Simulation summary

| Crystal | Space group | System | Method | Result |
|---|---|---|---|---|
| V2Pt3Zn intermetallic | P4/mmm, No. 123 | +1.5% uniaxial strain along [001], other dimensions held | DFT-PBEsol | near-Fermi-level density of states (DOS, window half-width ≈ 0.2 eV) 0.606 states/eV per atom; strain energy per atom 3.329 meV/atom; uniaxial normal stress (compression negative) 5.123 GPa |
| RbTaF3 (rubidium tantalum fluoride) | Pm-3m, No. 221 | -0.75% biaxial strain in the (001) plane | rMGGAC | near-Fermi-level density of states (DOS, window half-width ≈ 0.2 eV) 1.098 states/eV per atom |
| Cr2InGaO6 (chromium indium gallium oxide) | Pm, No. 6 | on the lattice of Mo2InGaO6 | BEEF-vdW | near-Fermi-level density of states (DOS, window half-width ≈ 0.2 eV) 0.349 states/eV per atom; spin polarization P close to the Fermi level 75.67 %; max. atomic spin moment ms 2.976 μB |
| Ti2CuGe (titanium copper germanide) | P4/mmm, No. 123 | +1% biaxial strain in the (001) plane | HSEsol | near-Fermi-level density of states (DOS, window half-width ≈ 0.2 eV) 0.685 states/eV per atom; mean Fermi velocity ⟨vF⟩ 3.347 10⁵ m/s; strain energy per atom 1.614 meV/atom; mean in-plane stress σ∥ (positive = tensile) 1.718 GPa |
| Ba2CuAu intermetallic | R3m, No. 160 | - | rev-vdW-DF2 | near-Fermi-level density of states (DOS, window half-width ≈ 0.2 eV) 0.637 states/eV per atom; mean Fermi velocity ⟨vF⟩ 3.761 10⁵ m/s |
| HfZrAg2Cu2Al2 | P-4m2, No. 115 | - | DFT-HSE06 | near-Fermi-level density of states (DOS, window half-width ≈ 0.2 eV) 0.297 states/eV per atom |
| PtNi4 intermetallic | I4/m, No. 87 | -4.5% uniaxial strain along [110] | DFT-HSE06 | near-Fermi-level density of states (DOS, window half-width ≈ 0.2 eV) 0.262 states/eV per atom; spin polarization P close to the Fermi level -17.80 %; max. atomic spin moment ms 1.100 μB; strain energy per atom 3.941 meV/atom; uniaxial normal stress (compression negative) -2.988 GPa |
| ZnSnBi2 | I-42d | -0.75% uniaxial strain along [001] | r2SCAN+SOC | near-Fermi-level density of states (DOS, window half-width ≈ 0.2 eV) 0.114 states/eV per atom; strain energy per atom 0.197 meV/atom; uniaxial normal stress (compression negative) -0.239 GPa |
| Cu3Al | P63/mmc | - | AM05 | near-Fermi-level density of states (DOS, window half-width ≈ 0.2 eV) 0.311 states/eV per atom |
| Co2AgAl3 intermetallic | P4/mmm, No. 123 | - | DFT-HSE06 | near-Fermi-level density of states (DOS, window half-width ≈ 0.2 eV) 0.315 states/eV per atom |
| SrMgAl2Ge2 (strontium magnesium aluminum germanide) | P-3m1, No. 164 | - | SCAN | near-Fermi-level density of states (DOS, window half-width ≈ 0.2 eV) 0.279 states/eV per atom |
| MgTiIrRh intermetallic | F-43m, No. 216 | - | DFT-r2SCAN | near-Fermi-level density of states (DOS, window half-width ≈ 0.2 eV) 0.103 states/eV per atom; ħω_p (directional average) 1.650 eV; orientationally averaged ρλ figure of merit 90.31 10⁻¹⁶ Ω m² |